formula & symmetry & system & theory & remark & result \\
\hline
α-cristobalite SiO2(101) with 4.9 single silanols per nm² & - & band of the O-H stretch of weakly hydrogen-bonded OH bonded to Si (one mode per cell) at the reacting site after the step O-H* + Ir(MeCp)(chd) → O-Ir(chd)* + MeCpH (chd = 1,3-cyclohexadiene), 1.6 nm² cell & PBEsol & not checked against measurements; the product may have lower forms & surface-normal component of the infrared intensity per cell 0.8 km/mol \\
protonolysis reaction W(CH$_{3}$O)Cl$_{4}$(g) + CH$_{3}$OH(g) → W(CH$_{3}$O)$_{2}$Cl$_{3}$(g) + HCl(g) & - & - & PW6B95-D3(BJ)//ωB97X-D3(BJ) & the same calculation in ωB97M-V missed its lab check on transition metals' reaction enthalpies; strong spin-orbit coupling is left out & enthalpy of reaction at 298 K -23.6 kJ/mol \\
hexagonal GaN & - & Cd$_{\mathrm{Ga}}$–F$_{\mathrm{i}}$ complex, ground-state configuration in each charge state & DD-r²SCAN & the pair may not be bound; not checked against measurements & lowest diagonal component of the elastic dipole tensor in its principal axes, for charge state -2 and a Fermi level at the valence band edge (positive if it swells the crystal) 20.1 eV; P$_{2}$ (principal elastic dipole components ordered P$_{1}$ ≤ P$_{2}$ ≤ P$_{3}$, positive = expansive), q = -2, E$_{F}$ = E$_{VBM}$ 21.5 eV; P$_{max}$(q = -2, E$_{F}$ = E$_{VBM}$), largest eigenvalue of the elastic dipole tensor (positive = expansion) 24.6 eV \\
hydroxylated m-HfO$_{2}$(-111) with 2.3 terminal and 2.3 bridging OH groups per nm² & - & band of the bend of OH bonded to Al and Hf (mixed with the Al-C stretch of CH3 bonded to Al and Hf; the lower in wavenumber of 2 such; one mode per cell) at the reacting site after the step O-H* + AlMe3 → O-AlMe2* + CH4, slab model with a cell area of 1.3 nm² & PBEsol & such values missed their lab check in r2SCAN+rVV10; the product may have lower forms & band position (harmonic approximation) 541 cm⁻¹ \\
cubic BAs & F-43m & Be on B's site next to C on As's site, in its lowest form at each charge & DD-r²SCAN & not checked against measurements & P$_{min}$ (q = 0), lowest principal value of the elastic dipole tensor P$_{ij}$ (P > 0 for expansion) -12.9 eV; intermediate principal elastic dipole component, charge 0 (sign convention: positive = expansive) -6.6 eV; highest principal component of the elastic dipole tensor, P$_{max}$ (charge state 0, positive for expansion of the host) -6.6 eV \\
an intermediate of the gas-phase protolysis Pt(CH3O)F5 + CH3OH → Pt(CH3O)2F4 + HF & - & triplet, whose only reacting bonds are the old Pt-F and the new H-F & ωB97X-D3(BJ) & - & Pt–F distance (bond broken in the reaction) 2.11 Å; bond order (Mayer) of the Pt–F bond broken on going from reactants to products 0.35; H–O distance (bond broken in the reaction) 6.28 Å; bond order (Mayer) of the H–O bond broken on going from reactants to products 0.00; Pt-O bond distance (bond that forms during the reaction) 4.23 Å; Pt-O Mayer bond order (bond formed by the reaction) 0.00 \\
La_i in amorphous MgAl$_{2}$O$_{4}$ & - & in charge state +3, E$_{F}$ = (E$_{VBM}$ + E$_{CBM}$)/2, averaged over the most favourable site per cell & PBEsol on r²SCAN geometries & not checked against measurements; a learned potential made the glass & solution energy relative to bulk La -3.36 eV; E$_{sol}$ (ref. free La atom) -8.10 eV \\
clean Ru(0001) & - & ordered monolayer of the alcohol C10H5F17O (R-OH → RO* + ½ H2, R = 1H,1H,2H,2H-perfluorodecyl), areal density 2.65 nm⁻², 1-molecule supercell & rev-vdW-DF2 & this kind of calculation missed its lab check; such changes were mostly too negative & work function difference (coated minus uncoated) -0.72 eV \\
the product complex of the gas-phase abstraction Ru(C2H5)Cp(CO)2 + O → Ru(CH3CH)Cp(CO)2 + OH & - & triplet & r²SCAN-D4//ωB97X-D3(BJ) & not checked against measurements & enthalpy relative to the separated reactants at 298 K -88.2 kJ/mol \\
La on Ta's site in amorphous TaC & - & mean over sites & RPBE on r²SCAN geometries & not checked against measurements; a learned potential made the glass & E$_{sub}$ (vs. bulk La and bulk Ta) 1.53 eV \\
the reaction Ta(CH3O)4N* → Ta(CH3O)3N* + CH3O* on N-terminated ε-TaN(10-11) & - & - & r²SCAN+rVV10//rev-vdW-DF2 & the same calculation in rev-vdW-DF2 missed its lab check & barrier height from the adsorbed reactant to the transition state 0.24 eV \\
amorphous oxide of In and Zn in the atomic ratio 1:2 & - & Zn atom (bonded to 3 O; 3.89 Å from the defect) at an O vacancy (charge 0; the missing O was bonded to 2 In and 1 Zn; nearest metals Zn at 1.6 Å, In at 1.7 Å, In at 1.8 Å, In at 3.3 Å and Zn at 3.6 Å) & r²SCAN & not checked against measurements; a learned potential made the glass; with the core hole its sign may differ & initial-state contribution to the Zn 1s binding energy shift from the average over Zn atoms in the defect-free film 0.65 eV; initial-state Zn 1s core-level shift (CLS) from the same atom's binding energy in the pristine structure -0.04 eV \\
amorphous oxide of In and Ga in the atomic ratio 1:2 & - & O atom (neighbours Ga at 1.77 Å (which has 4 O), In at 2.13 Å (4 O), In at 2.14 Å (6 O); 2.95 Å from the defect) at an O vacancy (charge 0; the missing O was bonded to 3 Ga; nearest metals Ga at 1.5 Å, In at 2.2 Å, Ga at 2.8 Å, Ga at 2.9 Å and Ga at 3.4 Å) & HSE06 ΔSCF on r²SCAN geometries & not checked against measurements; a learned potential made the glass & E$_{B}$(O 1s) − ⟨E$_{B}$(O 1s, defect-free film)⟩ -0.90 eV \\
GaAl7N8 & Cm & Se on N's site, an ordered alloy, on the 4b site with 3 Al + 1 Ga neighbours at a mean 1.90 Å & DD-RSH-CAM & a lower state may be missing; this method missed its lab check & (+/0) charge transition level above the VBM 5.52 eV; (+/0) charge transition level below the CBM 0.47 eV; (0/-) charge transition level above the VBM 5.87 eV; (0/-) charge transition level below the CBM 0.12 eV \\
CoCl$_{2}$(10-14) plus one CoCl$_{2}$ unit & - & reaction Co* + 2 Cl* + CH3CN(g) → CoCl2(CH3CN)(g) at the added Co atom (originally bonded to 4 Cl), in-plane supercell area: 1.49 nm2 & HSE06-D3(BJ)//r²SCAN+rVV10 & not checked against measurements & overall reaction energy per removed atom 0.50 eV \\
amorphous oxide of In and Zn in the atomic ratio 1:5 & - & O atom (bonded to 4 Zn at 1.95 to 2.01 Å), quenched structure 6, no defects & r²SCAN & such values missed their lab check; a learned potential made the glass & ¹⁷O C_Q 1.39 MHz; electric field gradient asymmetry parameter 0.60 \\
zinc-blende ZnS(110), with one H2S for each top Zn, a third of them split into SH and H & - & surface S atom (bonded to 2 H, and to Hf of the adsorbate; donating an H bond to S; 1.6 Å above the adsorbate-free surface's top heavy atom) beside reacted HfCl4 (turned into Cl4H2HfS (with H2S from the slab, on S and Zn)), coverage 0.82 per nm² & PBEsol ΔSCF on r²SCAN+rVV10 geometries & its lab check passed, but had no case like this; the surface is metastable, as it has a lower form; other products may be lower & BE(S 2p3/2) relative to E$_{vac}$ of the surface prior to adsorption (single-line experimental calibration) 168.56 eV; S 2p3/2 chemical shift referenced to the substrate's own S 2p3/2 line 2.09 eV \\
P_Ru substitutional defect in amorphous Ru$_{72}$B$_{28}$ & - & mean value over the sites sampled & RPBE on r²SCAN geometries & not checked against measurements; a learned potential made the glass; some hops differ from the host atom's; sites were chosen for an easy hop of the host's atom & binding energy to a neighboring Ru vacancy (positive = attractive) 0.31 eV \\
gas-phase reaction Ni(tmeda)Cl$_{2}$ + Cl → Ni(CH$_{3}$N(CH$_{2}$)CH$_{2}$CH$_{2}$N(CH$_{3}$)CH$_{3}$)Cl$_{2}$ + HCl & - & tmeda: tetramethylethylenediamine & ωB97X-D3(BJ) & spin-contaminated & Ni Hirshfeld charge (first product) 0.20 e \\
clean Al(111) & - & ordered monolayer of the carboxylic acid C7HF5O2 (R-COOH → RCOO* + ½ H2, R = pentafluorophenyl), areal density 3.63 nm⁻², 2-molecule supercell & BEEF-vdW on rev-vdW-DF2 geometries & not checked against measurements & work function of the unfunctionalized surface 4.28 eV \\
HF (one molecule) on free-standing h-BN monolayer with a mono-H-terminated 13-atom pore (the three rings about one B, 9 rim atoms) & - & at the transition state for permeation & r²SCAN+rVV10 & - & calculated HOMO–LUMO gap at the Γ point in a periodic sheet of 92 atoms 4.85 eV \\
wurtzite BeO & P6$_{3}$mc & point defect V$_{\mathrm{O}}$, overall spin moment 0 μB when the defect charge is 0, 1 μB when it is -1 & HSE06 & one charge is never the lowest (negative U) & ΔQ in the one-dimensional configuration coordinate diagram (0/-1) 1.36 amu^½ Å; largest single-atom relaxation between charge states 0 and -1 0.20 Å \\
OH adsorption on AlN(0001) with F coverage of three quarters relative to the top Al atoms & - & molecular adsorption, coverage 1.00 nm⁻² & r²SCAN+rVV10 & the slab has an unscreened polarization field; a bond of the surface opens & shortest adsorbate–surface O–Al distance 1.83 Å; closest H···F hydrogen-bonding contact, adsorbate O-H as donor 1.96 Å; maximum change in O–H bond length upon adsorption -0.006 Å \\
the reaction SiH3N(CH3)2* → SiH2N(CH3)2* + H* on Ni/Si-terminated NiSi(111) precovered with 1.9 acac per nm² & - & 1.54 nm² cell, acac: acetylacetonate & rev-vdW-DF2 & this method missed its lab check on clean surfaces' barriers; the saddle has no imaginary mode on a rigid slab & E$_{TS}$ relative to the gas-phase reactant -0.13 eV \\
4H-SiC & - & Si$_{\mathrm{C}}$–V$_{\mathrm{C}}$ complex, on two quasi-cubic C lattice sites, total spin moment 1 μB in the -1 charge state and 0 μB in the -2 charge state & HSE06 & the same atoms are lower as another defect; it has rearranged away from the named sites & (-/2-) charge transition level above the VBM 2.87 eV; (-/2-) charge transition level below the CBM 0.27 eV \\
intermediate in the aqueous cleavage of the Si-H bond of SiH(SiH3)F-H (a cluster model of silicon) by water & - & 3 further explicit waters, in pure water, associative path; at this point: adduct & ωB97M-V/SMD//B3LYP-D4 & - & Si-H Wiberg bond order (bond to the leaving group) 0.90; net atomic charge of the silicon centre from intrinsic atomic orbitals 0.93 e; IAO atomic charge on the departing H atom -0.20 e; Wiberg bond order (WBO) of the new silicon–oxygen bond 0.44 \\
Si$_{4}$O$_{5}$N$_{2}$/Si(001) interface & - & Si atom (bonded to 2 O at 1.63 Å and 2 Si at 2.32 to 2.36 Å; bonded to the added O; 1.1 Å into the Si from the interface) at a regular Si-Si bond with added O (charge 0; 0.9 Å into the Si from the interface) in a stack & HSE06 ΔSCF & atoms' shifts narrowly missed their lab check; one small model of the interface; the frozen core made Si's shifts 12% too large in test molecules & ΔBE (Si 2p, same atom, with defect minus without) 0.57 eV \\
a 5-atom Nb cluster on Ag(111) & - & lowest form found, unreacted with the surface & r²SCAN+rVV10 & this method missed its lab check & island binding energy per atom with respect to well-separated adatoms (> 0 if bound) 2.20 eV; adatom detachment energy (one atom, final state an isolated adatom) 2.52 eV; E/atom above the bulk metal 2.00 eV; mean adsorption energy per atom relative to free atoms (positive = exothermic) 4.76 eV; energy required to break up into separate 3- and 2-atom clusters on the surface 2.70 eV \\
amorphous oxide of Ga and Zn in the atomic ratio 2:1 & - & O atom (bonded to 3 Ga at 1.82 to 2.00 Å), quenched structure 4, no defects & HSE06 on r²SCAN geometries & such values missed their lab check; a learned potential made the glass & ¹⁷O C_Q -4.48 MHz \\
F on O's site in amorphous In-Ga-Zn oxide (In:Ga:Zn = 3:1:1) & - & at an O site originally bonded to Zn at 2.07 Å, In at 2.12 Å, In at 2.16 Å, In at 2.22 Å & HSE06 (relaxed in HSE06) & a learned potential made the glass; not checked against measurements; one site in one model & Fermi level, counted upwards from the conduction band minimum, at which the ion takes two electrons and parts into a neutral O vacancy and a distant ion (charge +1) 0.64 eV \\
hydrolytic Si–O bond scission of Si(OH)$_{3}$-OH by H$_{3}$O⁺ in aqueous acid & - & associative pathway, 2 additional explicit waters, etchant concentration 1 mol/L & LC-ωPBE-D3(BJ)/SMD//B3LYP-D4 & this method missed its lab check; probably too high, as the hydronium must stay beside the bond & Gibbs free energy barrier at 25 °C (largest rise from the reactants or any preceding minimum) 59.3 kJ/mol; log10 k (Eyring, per bond, k in s⁻¹, 25 °C, 1 M etchant) 2.4 \\
loss of CO from W(CO)$_{3}$(N$_{2}$) to give W(CO)$_{2}$(N$_{2}$) in the gas phase & - & - & CCSD(T)//ωB97X-D3(BJ) & not checked against measurements & 0 K bond dissociation energy 2.37 eV \\